Calculated properties

| Formula | Space group | System | Theory | Volume [Å^3/atom] |
|---|---|---|---|---|
| GeSi3 | P-4m2 | -0.75% biaxial strain in the (001) plane | r2SCAN meta-GGA | 20.5 |
| Al3Si | No. 221 | - | PET-OMAD-S (machine-learned potential) | 15.4 |
| PbIn2GeI4Br2 | No. 8 | - | DFT-LDA | 34.8 |
| NaAlSnTe4 | I-4 | - | r2SCAN meta-GGA | 37.6 |
| W2RhC | P63/mmc | - | r2SCAN+SOC | 13.0 |
| Co6NbTa | No. 123 | - | r2SCAN+rVV10 | 11.7 |
| Al8P5Sb3 | No. 6 | - | PET-OMAD-S (machine-learned potential) | 23.3 |
| Zn2Ca3Ba | No. 99 | - | DFT (PBEsol) | 31.3 |
| In2AgBaGe | No. 44 | - | HSE06 hybrid DFT | 26.4 |
| Li2ClBr | No. 115 | under 0.5 GPa | BLYP+D3 | 21.5 |
| Zn4W2Ti3Sc3 | No. 139 | - | PET-OMat-S (machine-learned potential) | 17.4 |
| Zr2CN | No. 141 | - | PET-OMat-S (machine-learned potential) | 12.6 |